With PBEsol+D3(BJ), we obtain for a sheet of ordered GaSe₀.₆₂₅Te₀.₁₂₅S₀.₂₅ (remark: doubtful: it includes the strain energy of another functional's geometry) a mixing energy relative to isostructural Ga₈Se₅S₃ and Ga₈Se₅Te₃ sheets of 4.406 meV/atom.